{"formula": "Ba3Sn2", "sg": "P43212", "case": "(103) surface", "xc": "r2SCAN+rVV10", "E_surf [J/m^2]": 0.65}